Computed values

compound & symmetry & system & functional & result \\
\hline
FeB-type titanium monosilicide & #62 & -3.6% [100] uniaxial strain & DFT-LDA & d_max from Ti to its first coordination shell 2.679 Å; average Poisson strain 1.011 % \\
ordered Hf0.5Zr0.25Ti0.25O2 & #25 & pressure: 4.5 GPa & r2SCAN meta-GGA & d_max from Ti to its first coordination shell 1.965 Å; change in cell volume -2.393 % \\